First-principles data

- chalcopyrite ZnGeAs2 in I-42d, at 300 K: r²SCAN frequency below which phonons contribute 50% of κL 46 1/cm, frequency below which phonons contribute 90% of κL 111 1/cm
- SrCu2GeSe4 in Ama2, no. 40, at T = 300 K: r²SCAN frequency below which phonons contribute 50% of κL 30 1/cm, frequency below which phonons contribute 90% of κL 62 1/cm
- SrNi3(CO3)4 in R32, no. 155, at T = 600 K: r2SCAN+U frequency below which phonons contribute 50% of κL 86 1/cm, frequency below which phonons contribute 90% of κL 218 1/cm
- CsVCl3 in P63/mmc, no. 194, at T = 300 K: r2SCAN+U+rVV10 frequency below which phonons contribute 50% of κL 81 1/cm, frequency below which phonons contribute 90% of κL 238 1/cm
- Ba2SrCaSb2O in Immm, no. 71, at T = 300 K: r2SCAN+rVV10 frequency below which phonons contribute 50% of κL 42 1/cm, frequency below which phonons contribute 90% of κL 130 1/cm
- SrCaMgAs2 in Cmc21, at 300 K: r2SCAN+rVV10 frequency below which phonons contribute 50% of κL 49 1/cm, frequency below which phonons contribute 90% of κL 124 1/cm
- NiCr2Se4 in C2/m, no. 12, at T = 600 K: r²SCAN frequency below which phonons contribute 50% of κL 66 1/cm, frequency below which phonons contribute 90% of κL 131 1/cm
- FeTiSbO6 in P42nm, no. 102, at T = 300 K: r2SCAN+U frequency below which phonons contribute 50% of κL 87 1/cm, frequency below which phonons contribute 90% of κL 222 1/cm